Relaxed structures from a DFT study of interstitial H in amorphous In-Hf-Zn oxide (In:Hf:Zn = 3:1:2)

They can include metastable forms and reference structures, such as a clean host or a free molecule. Learned potentials proposed many of the starting structures, and made any amorphous part.

A periodic cell (Hf10In30O85Zn20), relaxed in r2SCAN:
145
Lattice="12.2939 0 0 0 12.2939 0 0 0 12.2939" pbc="T T T"
In 11.648 1.597 0.039
O 10.036 3.061 0.019
Zn 3.798 5.699 0.003
O 4.048 9.358 0.086
Zn 2.41 8.178 0.167
In 5.191 2.078 0.278
O 3.08 1.397 0.389
Zn 9.006 8.259 0.366
In 3.495 11.428 0.511
O 5.098 4.329 0.639
O 2.116 4.474 0.615
O 8.225 5.251 0.562
In 7.054 10.908 0.628
O 11.379 6.577 0.691
O 7.203 8.889 0.681
Zn 11.8 10.758 1.007
O 5.455 12.129 0.963
In 8.401 3.25 1.349
In 5.572 7.775 1.49
Zn 2.24 2.685 1.609
O 3.633 6.882 1.649
O 11.051 0.282 1.697
O 0.141 2.59 1.829
O 1.238 7.841 1.794
Zn 9.173 0.096 2.015
O 9.436 7.775 2.345
O 2.756 10.75 2.338
O 5.213 2.237 2.357
In 2.025 5.71 2.374
Hf 11.571 7.581 2.427
O 8.006 1.562 2.499
O 11.666 9.622 2.518
O 7.884 11.066 2.564
O 6.579 6.275 2.692
In 5.318 4.27 2.843
Zn 5.908 0.566 2.897
Zn 11.456 4.045 2.944
O 2.983 3.942 3.038
O 9.512 4.211 2.969
Zn 8.541 6.02 2.958
In 2.828 8.61 3.061
Zn 8.483 9.339 3.173
O 0.044 5.73 3.294
Hf 12.006 1.204 3.365
O 4.895 8.625 3.377
O 1.999 1.274 3.492
Hf 2.528 11.736 4.088
O 0.353 11.778 4.096
O 6.972 3.722 4.245
O 2.327 6.867 4.229
O 10.216 0.989 4.32
In 8.601 2.47 4.35
O 4.791 11.878 4.3
O 12.193 2.936 4.467
O 11.754 7.924 4.529
O 1.703 9.706 4.525
Hf 11.812 9.981 4.516
O 9.77 10.12 4.632
O 4.906 5.262 4.684
In 6.248 7.004 4.699
O 7.131 9.015 4.693
Zn 5.42 10.035 4.715
In 2.568 2.916 4.764
O 8.428 6.693 4.981
Zn 9.097 11.864 5.282
Hf 0.601 6.439 5.364
O 4.411 2.23 5.542
Zn 3.545 6.254 5.649
O 7.728 0.898 5.678
In 5.816 3.783 5.999
O 2.01 4.891 5.962
In 8.676 8.869 6.107
O 3.935 9.444 6.088
O 2.369 11.671 6.125
In 5.554 0.532 6.225
O 9.404 3.305 6.187
In 11.504 2.859 6.411
In 9.158 5.422 6.4
O 11.448 5.38 6.351
O 1.596 2.308 6.553
O 5.107 7.057 6.583
Hf 2.037 9.643 6.61
O 12.166 10.195 6.588
O 1.408 7.662 6.761
O 6.197 10.923 6.906
O 9.107 10.92 7.128
O 7.085 5.014 7.199
O 9.962 8.024 7.438
O 10.71 1.159 7.524
O 6.364 2.265 7.549
In 8.525 1.715 7.597
O 4.21 4.273 7.638
In 2.347 0.726 7.664
In 5.196 8.992 7.653
Zn 10.992 11.546 7.651
Hf 2.171 3.938 7.786
O 7.298 8.621 7.806
Zn 11.537 8.919 8.002
O 4.358 0.546 8.069
O 0.003 3.477 8.262
In 5.465 5.919 8.432
O 9.552 5.66 8.459
Hf 7.544 10.748 8.491
In 11.626 5.544 8.555
O 2.07 9.717 8.657
Hf 4.953 2.546 8.996
Zn 7.986 4.561 8.954
O 1.639 5.427 8.966
O 0.925 0.315 9.061
O 4.258 7.654 9.121
O 7.948 0.273 9.176
O 2.871 2.532 9.169
O 12.202 7.547 9.203
In 8.695 7.628 9.182
Zn 11.802 1.776 9.294
O 8.785 2.928 9.287
In 2.085 7.573 9.335
O 11.483 10.512 9.328
O 5.66 10.165 9.592
O 7.177 6.214 9.738
Zn 4.684 11.828 9.765
O 8.618 9.738 9.884
O 5.503 4.217 9.951
Hf 1.091 10.869 10.213
O 10.562 0.838 10.604
O 5.184 1.338 10.561
O 11.648 5.278 10.634
O 2.952 11.713 10.739
Zn 5.009 8.595 10.798
In 9.99 11.037 10.797
Zn 2.302 1.419 10.851
In 8.541 1.591 10.855
O 0.686 2.538 10.978
In 1.233 4.643 11.074
O 9.579 7.207 11.079
O 2.355 6.587 11.223
O 1.113 9.041 11.195
In 11.638 7.861 11.251
In 6.554 5.153 11.566
O 5.414 6.933 11.823
In 10.089 5.214 11.93
O 0.397 11.761 11.921
O 7.181 2.696 12.017
O 8.586 12.057 12.125
O 10.566 9.551 12.202

A periodic cell (HHf10In30O85Zn20, charge +1), relaxed in r2SCAN:
146
Lattice="12.2939 0 0 0 12.2939 0 0 0 12.2939" pbc="T T T"
O 10.062 3.124 0.004
In 11.646 1.639 0.086
Zn 3.841 5.67 0.063
Zn 2.432 8.14 0.224
O 4.091 9.325 0.191
O 3.118 1.388 0.449
In 5.227 2.028 0.361
Zn 9.029 8.321 0.441
O 2.139 4.477 0.64
O 8.247 5.309 0.572
In 3.578 11.424 0.591
O 5.125 4.272 0.721
O 11.376 6.606 0.738
O 5.605 12.056 0.829
O 7.311 9.113 1.042
Zn 11.838 10.777 1.083
In 8.462 3.35 1.351
In 5.586 7.821 1.529
Zn 2.228 2.681 1.623
O 11.006 0.292 1.724
O 3.644 6.869 1.664
Zn 9.068 0.047 1.781
O 1.237 7.84 1.83
O 0.127 2.615 1.882
In 2.032 5.72 2.397
O 9.427 7.837 2.406
O 2.795 10.763 2.406
O 8.168 1.658 2.451
O 5.306 2.065 2.494
Hf 11.55 7.607 2.476
O 11.688 9.635 2.571
Zn 6.394 0.456 2.659
O 6.605 6.307 2.718
In 5.328 4.218 2.875
Zn 11.465 4.069 2.98
O 9.529 4.285 3.03
Zn 8.562 6.099 3.011
O 7.851 11.386 3.018
O 3 3.927 3.055
In 2.787 8.623 3.107
Zn 8.232 9.428 3.084
O 0.056 5.743 3.329
Hf 11.956 1.191 3.388
O 4.859 8.573 3.413
O 1.961 1.268 3.521
Hf 2.504 11.743 4.162
O 0.293 11.79 4.152
H 4.692 2.012 4.319
O 6.955 3.702 4.269
O 2.319 6.866 4.266
O 10.222 1.1 4.396
In 8.632 2.541 4.36
O 12.261 2.955 4.532
O 4.656 11.838 4.532
O 11.72 7.93 4.576
O 1.661 9.718 4.562
Zn 5.301 10.029 4.631
Hf 11.751 9.996 4.571
In 2.288 3 4.745
O 4.918 5.252 4.693
In 6.233 7.01 4.708
O 9.722 10.124 4.669
O 7.039 9.071 4.788
Zn 8.848 11.877 4.764
O 8.396 6.745 5.05
O 4.423 2.228 5.245
Hf 0.577 6.46 5.395
O 7.69 0.847 5.703
Zn 3.532 6.21 5.653
In 5.847 3.821 6.035
O 1.975 4.883 5.985
O 3.884 9.396 6.08
O 9.372 3.337 6.228
In 8.651 8.933 6.151
O 2.273 11.652 6.201
In 5.562 0.444 6.308
O 11.429 5.394 6.388
In 11.448 2.861 6.451
In 9.175 5.485 6.46
O 1.674 2.299 6.617
O 5.094 6.989 6.619
Hf 1.996 9.629 6.642
O 12.118 10.172 6.635
O 1.383 7.65 6.811
O 7.098 5.031 7.254
O 9.066 10.833 7.303
O 6.034 10.914 7.321
O 6.287 2.246 7.5
O 9.897 8.025 7.5
O 10.712 1.161 7.583
In 8.513 1.655 7.584
O 4.219 4.207 7.584
In 5.205 8.918 7.559
Zn 10.909 11.531 7.627
In 2.295 0.688 7.733
Hf 2.171 3.933 7.83
O 7.261 8.631 7.965
O 4.311 0.61 8.109
Zn 11.487 8.924 8.051
O 0.012 3.481 8.28
O 9.584 5.665 8.531
In 5.483 5.916 8.486
In 11.659 5.566 8.589
Hf 7.581 10.735 8.643
O 2.076 9.735 8.692
Hf 4.932 2.579 9.037
Zn 8.029 4.56 8.982
O 1.657 5.463 8.975
O 7.94 0.298 9.241
O 0.946 0.356 9.195
O 12.197 7.578 9.243
O 4.31 7.752 9.15
Zn 11.793 1.787 9.336
O 2.872 2.592 9.258
O 8.751 2.899 9.257
In 8.688 7.618 9.262
In 2.08 7.607 9.373
O 11.489 10.528 9.363
O 7.199 6.173 9.794
Zn 4.685 11.908 9.831
O 5.393 4.294 9.989
O 8.525 9.777 10.199
O 5.853 10.388 10.228
Hf 1.107 10.867 10.27
O 5.206 1.403 10.602
O 10.553 0.872 10.666
O 11.703 5.339 10.675
O 2.968 11.697 10.819
Zn 2.294 1.415 10.915
In 8.546 1.628 10.874
Zn 4.927 8.547 10.862
In 10.084 11.068 10.875
O 0.694 2.559 11.035
In 1.28 4.653 11.089
O 9.582 7.261 11.141
O 2.452 6.584 11.227
O 1.167 9.023 11.228
In 11.661 7.881 11.301
In 6.565 5.115 11.606
In 10.114 5.268 11.937
O 5.503 6.945 11.895
O 0.36 11.76 11.949
O 7.195 2.744 12.041
In 6.887 10.742 12.075
O 8.551 12.027 12.157
O 10.619 9.566 12.268

A periodic cell (HHf10In30O85Zn20, charge +1), relaxed in HSE06:
146
Lattice="12.2939 0 0 0 12.2939 0 0 0 12.2939" pbc="T T T"
O 10.103 3.161 0.031
In 11.641 1.657 0.086
Zn 3.84 5.675 0.074
Zn 2.424 8.144 0.224
O 4.081 9.329 0.191
In 5.231 2.038 0.356
Zn 9.025 8.327 0.441
O 3.131 1.395 0.455
O 8.248 5.285 0.526
O 2.135 4.499 0.637
In 3.582 11.424 0.606
O 5.147 4.275 0.72
O 11.4 6.638 0.701
O 5.598 12.056 0.83
O 7.298 9.11 1.038
Zn 11.825 10.79 1.08
In 8.482 3.347 1.325
In 5.581 7.815 1.543
Zn 2.227 2.696 1.613
O 11.017 0.306 1.716
O 3.65 6.862 1.672
Zn 9.079 0.061 1.763
O 1.258 7.844 1.845
O 0.136 2.606 1.892
O 8.182 1.673 2.442
In 2.048 5.723 2.408
O 9.441 7.825 2.395
O 2.805 10.773 2.418
O 5.319 2.077 2.477
Hf 11.567 7.608 2.463
Zn 6.424 0.479 2.63
O 11.689 9.63 2.566
O 6.611 6.319 2.726
In 5.34 4.207 2.874
Zn 11.467 4.066 2.986
O 9.526 4.279 3.016
Zn 8.569 6.099 3.029
O 7.87 11.392 3.004
O 2.993 3.927 3.061
In 2.788 8.626 3.118
Zn 8.242 9.429 3.1
O 0.067 5.741 3.311
Hf 11.966 1.191 3.392
O 4.851 8.581 3.408
O 1.949 1.261 3.555
O 0.285 11.777 4.145
Hf 2.499 11.735 4.181
H 4.704 2.013 4.322
In 8.637 2.549 4.348
O 6.951 3.683 4.27
O 2.323 6.866 4.268
O 10.219 1.109 4.383
O 12.256 2.946 4.55
O 11.73 7.922 4.556
O 1.663 9.718 4.568
Hf 11.752 9.984 4.566
O 4.636 11.825 4.582
In 2.296 2.995 4.747
O 4.939 5.244 4.684
In 6.252 6.995 4.716
Zn 5.288 10.011 4.654
O 9.721 10.116 4.675
Zn 8.852 11.889 4.746
O 7.044 9.054 4.799
O 8.396 6.721 5.055
O 4.428 2.233 5.239
Hf 0.581 6.454 5.391
Zn 3.545 6.193 5.639
O 7.689 0.848 5.711
In 5.849 3.811 6.03
O 1.978 4.882 5.983
O 3.871 9.383 6.105
O 9.374 3.339 6.214
In 8.645 8.955 6.167
O 2.247 11.638 6.22
In 5.563 0.436 6.325
O 11.426 5.412 6.395
In 11.431 2.853 6.451
In 9.178 5.477 6.459
O 1.718 2.299 6.62
O 5.111 6.985 6.609
O 12.106 10.157 6.631
Hf 1.982 9.618 6.653
O 1.362 7.646 6.807
O 7.092 5.022 7.24
O 9.045 10.835 7.299
O 6.016 10.905 7.335
O 6.272 2.241 7.486
O 9.877 8.043 7.511
O 10.703 1.162 7.577
In 8.506 1.648 7.574
O 4.219 4.22 7.59
In 5.201 8.901 7.559
Zn 10.892 11.523 7.623
In 2.305 0.687 7.729
Hf 2.167 3.935 7.832
O 7.25 8.635 7.969
O 4.308 0.613 8.119
Zn 11.486 8.913 8.059
O 0.012 3.475 8.253
O 9.582 5.667 8.514
In 5.493 5.913 8.472
In 11.652 5.558 8.589
O 2.057 9.703 8.703
Hf 7.569 10.724 8.651
Hf 4.928 2.588 9.029
Zn 8.026 4.562 8.965
O 1.644 5.459 8.985
O 4.312 7.744 9.145
O 7.932 0.294 9.225
O 0.966 0.359 9.193
O 8.714 2.884 9.243
Zn 11.802 1.781 9.339
O 2.878 2.61 9.261
In 8.685 7.619 9.258
O 12.189 7.564 9.261
In 2.07 7.596 9.383
O 11.486 10.537 9.366
O 7.197 6.185 9.78
Zn 4.684 11.919 9.854
O 5.43 4.295 9.977
O 8.55 9.773 10.173
O 5.87 10.402 10.257
Hf 1.104 10.873 10.277
O 5.19 1.422 10.605
O 10.535 0.885 10.678
O 11.682 5.277 10.652
In 8.522 1.608 10.846
O 2.966 11.689 10.841
Zn 2.301 1.42 10.923
Zn 4.924 8.544 10.865
In 10.076 11.077 10.864
O 0.7 2.562 11.048
In 1.261 4.667 11.101
O 9.585 7.271 11.13
O 2.448 6.59 11.223
O 1.147 9.035 11.24
In 11.639 7.93 11.292
In 6.561 5.139 11.596
In 10.128 5.291 11.939
O 5.504 6.95 11.91
O 0.349 11.769 11.937
O 7.214 2.7 12.047
In 6.878 10.746 12.101
O 8.541 12.014 12.145
O 10.602 9.591 12.261

A periodic cell (HHf10In30O85Zn20, charge +1), relaxed in r2SCAN:
146
Lattice="12.2939 0 0 0 12.2939 0 0 0 12.2939" pbc="T T T"
In 11.646 1.662 0.079
Zn 3.86 5.646 0.107
Zn 2.434 8.11 0.215
O 4.08 9.303 0.185
In 5.21 2.024 0.325
Zn 9.048 8.313 0.444
O 3.104 1.372 0.454
O 8.25 5.335 0.553
In 3.615 11.403 0.59
O 2.152 4.47 0.661
O 11.351 6.617 0.728
O 5.663 11.995 0.702
O 5.142 4.234 0.803
O 7.327 9.116 1.004
Zn 11.86 10.76 1.082
In 8.467 3.389 1.347
In 5.59 7.846 1.531
Zn 2.185 2.659 1.617
O 11.069 0.297 1.706
O 3.64 6.872 1.677
Zn 9.167 0.023 1.769
O 1.234 7.852 1.81
O 0.105 2.636 1.873
Zn 6.607 0.447 2.393
O 8.252 1.667 2.409
O 5.311 1.866 2.444
In 2.076 5.681 2.436
O 9.451 7.859 2.405
O 2.765 10.79 2.398
Hf 11.57 7.598 2.463
O 11.682 9.634 2.58
O 6.67 6.441 2.734
In 5.257 3.977 2.952
Zn 11.446 4.093 2.999
O 9.508 4.318 3.036
Zn 8.582 6.138 3.007
O 7.917 11.38 2.985
O 3.015 3.845 3.07
In 2.776 8.624 3.08
Zn 8.22 9.411 3.058
O 0.085 5.746 3.316
Hf 11.934 1.236 3.401
O 4.829 8.668 3.367
O 1.889 1.26 3.544
H 4.811 0.292 3.858
Hf 2.289 11.696 4.15
O 0.204 11.776 4.158
O 6.928 3.645 4.268
O 2.335 6.868 4.257
O 10.186 1.066 4.383
In 8.631 2.529 4.367
O 12.184 2.973 4.513
O 4.572 11.902 4.521
O 11.698 7.899 4.579
O 1.606 9.692 4.553
Hf 11.688 9.951 4.582
O 4.922 5.231 4.672
In 6.246 6.986 4.712
Zn 5.302 10.014 4.671
O 9.685 10.109 4.685
In 2.497 2.884 4.82
O 7.031 9.081 4.769
Zn 8.822 11.874 4.786
O 8.411 6.772 5.085
Hf 0.592 6.437 5.386
O 4.395 2.243 5.574
Zn 3.546 6.197 5.647
O 7.683 0.874 5.73
O 1.997 4.865 5.961
In 5.805 3.797 6.059
O 3.888 9.487 6.059
O 9.382 3.338 6.227
In 8.624 8.911 6.15
O 2.246 11.663 6.185
In 5.559 0.588 6.386
O 11.439 5.403 6.396
In 11.481 2.871 6.457
In 9.174 5.472 6.463
O 1.556 2.304 6.615
O 5.091 7.04 6.587
Hf 1.976 9.625 6.642
O 12.119 10.164 6.634
O 1.414 7.645 6.781
O 7.074 5.043 7.236
O 6.06 10.96 7.215
O 9.077 10.835 7.304
O 9.873 8.041 7.522
O 10.722 1.169 7.581
In 8.54 1.689 7.606
O 6.345 2.299 7.621
In 5.186 8.962 7.561
Zn 10.915 11.544 7.623
In 2.309 0.726 7.712
O 4.199 4.316 7.666
Hf 2.149 3.957 7.818
O 7.242 8.663 7.967
Zn 11.461 8.937 8.058
O 4.306 0.593 8.161
O 12.29 3.504 8.309
O 9.566 5.669 8.533
In 5.46 5.938 8.484
In 11.642 5.575 8.596
Hf 7.569 10.773 8.601
O 2.086 9.729 8.673
Zn 7.997 4.558 8.968
O 1.641 5.476 8.965
Hf 4.907 2.617 9.057
O 4.298 7.761 9.133
O 7.937 0.317 9.246
O 0.967 0.355 9.187
O 2.842 2.592 9.22
O 12.194 7.585 9.22
Zn 11.81 1.795 9.329
O 8.802 2.935 9.278
In 8.656 7.616 9.256
In 2.075 7.604 9.381
O 11.486 10.533 9.35
O 7.17 6.177 9.787
Zn 4.669 11.903 9.852
O 5.372 4.293 10.052
O 5.815 10.357 10.144
O 8.473 9.856 10.239
Hf 1.116 10.864 10.255
O 5.158 1.416 10.604
O 10.575 0.897 10.654
O 11.724 5.372 10.685
O 2.96 11.68 10.837
Zn 2.294 1.398 10.909
In 8.565 1.65 10.881
Zn 4.912 8.529 10.858
In 10.116 11.091 10.878
O 0.716 2.57 11.046
In 1.296 4.66 11.099
O 9.576 7.279 11.114
O 2.479 6.553 11.223
O 1.187 8.994 11.19
In 11.661 7.88 11.284
In 6.556 5.109 11.627
In 10.108 5.278 11.907
O 5.488 6.929 11.908
In 6.976 10.692 11.943
O 0.333 11.725 11.915
O 7.196 2.751 12.043
O 8.59 12.052 12.158
O 10.059 3.143 12.283
O 10.631 9.563 12.255

A periodic cell (HHf10In30O85Zn20, charge +1), relaxed in HSE06:
146
Lattice="12.2939 0 0 0 12.2939 0 0 0 12.2939" pbc="T T T"
O 10.084 3.176 0.009
In 11.636 1.687 0.081
Zn 3.867 5.648 0.132
Zn 2.429 8.108 0.207
O 4.057 9.306 0.165
In 5.215 2.019 0.324
Zn 9.046 8.332 0.438
O 3.116 1.384 0.458
O 8.248 5.313 0.527
In 3.617 11.397 0.592
O 2.151 4.489 0.671
O 11.373 6.646 0.696
O 5.656 11.985 0.69
O 5.168 4.222 0.824
O 7.321 9.122 0.986
Zn 11.857 10.774 1.082
In 8.477 3.377 1.325
In 5.583 7.862 1.547
Zn 2.182 2.669 1.611
O 11.074 0.312 1.696
O 3.648 6.867 1.691
Zn 9.168 0.038 1.763
O 1.248 7.862 1.813
O 0.108 2.631 1.883
Zn 6.607 0.427 2.377
O 8.239 1.674 2.404
O 5.3 1.837 2.437
O 9.473 7.855 2.389
O 2.718 10.834 2.377
In 2.098 5.686 2.451
Hf 11.588 7.604 2.452
O 11.688 9.634 2.579
O 6.703 6.539 2.769
In 5.242 3.909 2.968
Zn 11.446 4.097 3.007
O 9.502 4.314 3.014
Zn 8.598 6.142 2.991
O 7.926 11.369 2.978
O 3.014 3.842 3.084
In 2.761 8.644 3.072
Zn 8.206 9.391 3.068
O 0.102 5.747 3.301
O 4.789 8.8 3.272
Hf 11.933 1.237 3.404
O 1.873 1.271 3.584
H 4.798 0.291 3.874
Hf 2.281 11.698 4.152
O 0.197 11.773 4.158
O 6.923 3.62 4.266
O 2.346 6.878 4.255
O 10.168 1.06 4.358
In 8.63 2.525 4.356
O 12.142 2.962 4.528
O 4.562 11.904 4.534
O 11.717 7.896 4.561
O 1.61 9.699 4.555
Hf 11.689 9.945 4.581
O 4.955 5.215 4.662
Zn 5.292 9.99 4.682
O 9.684 10.096 4.699
In 2.523 2.877 4.832
In 6.325 6.921 4.771
O 7.023 9.04 4.794
Zn 8.816 11.875 4.769
O 8.451 6.751 5.104
Hf 0.604 6.435 5.383
O 4.417 2.243 5.561
Zn 3.57 6.184 5.62
O 7.679 0.873 5.74
O 2.011 4.866 5.958
In 5.817 3.782 6.06
O 3.887 9.467 6.077
O 9.385 3.335 6.213
In 8.625 8.929 6.169
O 2.239 11.653 6.195
In 5.56 0.583 6.397
O 11.45 5.421 6.41
In 11.468 2.856 6.463
In 9.204 5.455 6.466
O 1.585 2.307 6.615
O 5.114 7.028 6.581
Hf 1.972 9.62 6.645
O 12.114 10.151 6.631
O 1.401 7.646 6.775
O 7.07 5.043 7.217
O 6.043 10.957 7.23
O 9.057 10.832 7.305
O 9.854 8.06 7.546
O 10.714 1.166 7.574
In 8.535 1.679 7.599
O 6.337 2.296 7.616
In 5.191 8.943 7.557
Zn 10.898 11.534 7.624
In 2.311 0.723 7.705
O 4.2 4.316 7.672
Hf 2.144 3.96 7.823
O 7.236 8.667 7.981
Zn 11.467 8.925 8.066
O 4.299 0.606 8.161
O 12.288 3.496 8.29
O 9.569 5.664 8.521
In 5.464 5.93 8.478
In 11.642 5.565 8.606
Hf 7.556 10.766 8.613
O 2.071 9.703 8.677
Zn 7.993 4.556 8.947
O 1.631 5.473 8.975
Hf 4.903 2.623 9.053
O 4.303 7.751 9.124
O 7.932 0.318 9.232
O 0.977 0.352 9.175
O 2.843 2.606 9.22
O 12.189 7.569 9.237
Zn 11.818 1.787 9.334
O 8.773 2.92 9.265
In 8.652 7.605 9.253
In 2.066 7.596 9.393
O 11.478 10.538 9.354
O 7.167 6.179 9.776
Zn 4.663 11.914 9.864
O 5.402 4.294 10.045
O 8.478 9.876 10.244
O 5.824 10.373 10.16
Hf 1.112 10.867 10.255
O 5.142 1.43 10.606
O 10.562 0.912 10.666
O 11.707 5.322 10.676
O 2.953 11.682 10.848
Zn 2.301 1.406 10.919
In 8.546 1.636 10.858
Zn 4.91 8.52 10.859
In 10.116 11.106 10.878
O 0.723 2.576 11.064
In 1.282 4.674 11.12
O 9.578 7.288 11.103
O 2.479 6.549 11.22
O 1.174 8.994 11.184
In 11.643 7.92 11.275
In 6.55 5.122 11.627
In 10.117 5.3 11.918
O 5.492 6.929 11.931
In 6.981 10.698 11.945
O 0.317 11.725 11.895
O 7.207 2.717 12.046
O 10.624 9.583 12.248
O 8.586 12.054 12.151

A periodic cell (HHf10In30O85Zn20, charge +1), relaxed in r2SCAN:
146
Lattice="12.2939 0 0 0 12.2939 0 0 0 12.2939" pbc="T T T"
O 7.3 2.224 0.079
Zn 3.845 5.578 0.106
O 4.008 9.357 0.127
In 11.617 1.783 0.157
Zn 2.477 8.059 0.181
In 5.077 1.978 0.349
O 3.003 1.397 0.403
O 8.215 5.258 0.407
Zn 9.08 8.366 0.441
In 3.286 11.402 0.491
O 5.219 4.248 0.66
O 2.127 4.45 0.663
O 11.36 6.616 0.725
H 7.469 1.585 0.801
O 5.387 12.006 0.872
O 7.338 9.147 1.056
Zn 11.965 10.766 1.072
In 8.566 3.523 1.46
In 5.61 7.83 1.547
O 3.685 6.824 1.646
O 11.082 0.264 1.667
Zn 2.177 2.664 1.661
Zn 9.1 0.013 1.839
O 1.272 7.823 1.784
O 0.09 2.658 1.924
O 8.481 1.761 2.418
O 5.43 2.031 2.393
In 2.09 5.689 2.433
O 9.476 7.907 2.389
O 2.785 10.749 2.417
Hf 11.597 7.605 2.458
O 11.743 9.63 2.567
O 6.694 6.357 2.702
Zn 5.985 0.211 2.825
In 5.352 4.086 2.893
O 9.596 4.494 3.039
O 7.778 11.455 3.034
O 3.061 3.881 3.055
Zn 11.487 4.107 3.081
Zn 8.636 6.236 3.092
In 2.782 8.636 3.076
Zn 8.22 9.489 3.054
O 0.121 5.767 3.337
Hf 11.939 1.188 3.414
O 4.85 8.579 3.384
O 1.971 1.283 3.501
Hf 2.495 11.749 4.13
O 0.329 11.791 4.147
O 7.02 3.685 4.263
O 2.36 6.881 4.252
O 10.233 0.973 4.444
In 8.617 2.417 4.414
O 4.75 11.859 4.385
O 12.207 2.925 4.534
O 11.748 7.932 4.575
O 1.664 9.721 4.556
Zn 5.318 10.018 4.613
Hf 11.756 9.994 4.554
O 9.72 10.088 4.599
O 4.962 5.231 4.661
In 6.248 7.001 4.682
O 7.048 9.07 4.742
In 2.545 2.898 4.803
Zn 8.814 11.81 4.868
O 8.425 6.778 5.093
Hf 0.618 6.46 5.39
O 4.417 2.26 5.57
Zn 3.57 6.193 5.624
O 7.685 0.862 5.737
In 5.852 3.778 6.028
O 2.03 4.87 5.953
O 3.918 9.444 6.029
In 8.677 8.882 6.09
O 9.411 3.297 6.238
O 2.363 11.684 6.176
In 5.522 0.538 6.27
In 9.193 5.437 6.445
O 11.456 5.397 6.37
In 11.515 2.842 6.478
O 1.606 2.304 6.623
O 5.113 7.033 6.562
Hf 2.027 9.644 6.61
O 12.151 10.211 6.624
O 1.44 7.666 6.787
O 7.116 5.027 7.212
O 9.081 10.881 7.174
O 6.035 10.989 7.306
O 9.942 8.041 7.462
In 5.227 8.966 7.517
In 8.539 1.699 7.633
O 6.39 2.282 7.594
Zn 10.921 11.549 7.621
In 2.338 0.715 7.726
O 10.738 1.183 7.661
O 4.241 4.321 7.675
Hf 2.188 3.959 7.812
O 7.284 8.675 7.874
Zn 11.514 8.959 8.027
O 4.346 0.662 8.129
O 0.028 3.508 8.312
In 5.501 5.966 8.417
O 9.583 5.652 8.525
In 11.667 5.583 8.565
Hf 7.631 10.748 8.568
O 2.136 9.752 8.651
O 1.654 5.493 8.925
Hf 4.968 2.615 9.03
Zn 7.981 4.579 8.979
O 4.332 7.799 9.111
O 1.001 0.38 9.224
O 12.195 7.587 9.181
In 8.734 7.651 9.204
O 8.113 0.263 9.259
O 2.888 2.647 9.27
Zn 11.842 1.786 9.363
O 8.738 2.932 9.361
In 2.103 7.598 9.352
O 11.556 10.565 9.377
O 7.187 6.294 9.711
Zn 4.791 11.941 9.792
O 5.598 4.275 9.978
O 8.654 9.72 10.007
O 5.96 10.428 10.237
Hf 1.205 10.821 10.223
O 5.271 1.457 10.607
O 11.76 5.406 10.667
O 3.062 11.727 10.651
O 10.688 0.791 10.786
Zn 2.258 1.403 10.83
Zn 4.918 8.646 10.819
In 8.686 1.571 10.887
In 10.062 11.01 10.853
O 0.662 2.58 11.039
In 1.32 4.648 11.071
O 9.588 7.291 11.126
O 1.258 8.888 11.085
O 2.555 6.481 11.186
In 11.693 7.86 11.26
In 6.527 5.34 11.54
In 10.121 5.306 11.857
O 5.511 7.089 11.888
O 0.921 11.491 12.134
O 10.017 3.171 12.236
O 10.716 9.576 12.242
In 6.771 10.805 12.188
O 8.554 11.942 12.183
